DFT results

ReRu<sub>2</sub> (P6<sub>3</sub>/mmc, no. 194) / rSCAN / density of states within about 0.2 eV of the Fermi level 0.723 states/eV per atom
Cu<sub>3</sub>Sn<sub>2</sub> (C2/m, no. 12) / HISS+SOC / density of states within about 0.2 eV of the Fermi level 0.237 states/eV per atom
ScPdCuGe<sub>2</sub> (I-4m2, no. 119) / rMS-RPBEl / density of states within about 0.2 eV of the Fermi level 0.347 states/eV per atom
VHf<sub>2</sub>NbC<sub>4</sub> (Pmmm, no. 47) / mBEEF / density of states within about 0.2 eV of the Fermi level 0.377 states/eV per atom